{"compound": "LaIr4In", "space_group": "F-43m", "method": "HSE06", "calculated E_g [eV]": 0.00}
{"compound": "CaTcIrSi2", "space_group": "I-4m2", "method": "HSE06", "calculated E_g [eV]": 0.00}
{"compound": "Ba2YbWO6", "space_group": "P-1", "method": "HSE06", "calculated E_g [eV]": 0.64}
{"compound": "Tl2BaThSe4", "space_group": "P2/m, no. 10", "method": "HSE06", "calculated E_g [eV]": 1.83}
{"compound": "yttrium nickelate", "space_group": "P6_3cm, no. 185", "method": "HSE06", "calculated E_g [eV]": 0.44}
{"compound": "Mg14ZrCu", "space_group": "P-6m2, no. 187", "method": "r2SCAN", "calculated E_g [eV]": 0.00}
{"compound": "ScHfNi2Ga4", "space_group": "Amm2, no. 38", "method": "r2SCAN", "calculated E_g [eV]": 0.00}
{"compound": "Li2CuHgF6", "space_group": "P2_1/c, no. 14", "method": "HSE06", "calculated E_g [eV]": 4.09}
{"compound": "Gd2H4Te", "space_group": "R-3m", "method": "HSE06", "calculated E_g [eV]": 1.96}
{"compound": "Ti8NiBi2", "space_group": "C2/m, no. 12", "method": "r2SCAN", "calculated E_g [eV]": 0.00}
{"compound": "Cs3Ge2Br4Cl3", "space_group": "Imm2, no. 44", "method": "r2SCAN+rVV10", "calculated E_g [eV]": 1.35}
{"compound": "scheelite-type barium molybdate", "space_group": "I4_1/a, no. 88", "experiment": "optical gap 4.3 eV (scheelite, powder, solid-state synthesis at 900 C, crystallite size 154 nm, UV-Vis absorption)", "method": "GW (G₀W₀@r2SCAN)", "calculated E_g [eV]": 6.61}